First-principles data

crystal & system & theory & remark & common logarithm of the uptake-rate ratio Ru(0001)/bare HfO$_2$ at 150 °C & common logarithm of the uptake-rate ratio Ru(0001)/bare HfO$_2$ at 250 °C \\
\hline
bare ruthenium (0001) vs. bare amorphous HfO$_2$ & initial uptake of bis(cyclopentadienyl)ruthenium with no inhibitor, p$_{precursor}$ = 10 Pa & transition-state theory on rev-vdW-DF2//r2SCAN+rVV10 (no better than guessing on published processes) & this method missed its lab check on sticking probabilities; first steps on ideal surfaces, not a film's selectivity; one patch of a glass that a learned potential made; this approach missed its lab check on selectivity; uptake on Ru(0001) may be too high; uptake on bare HfO2 is rough & 15.5 & 14.1 \\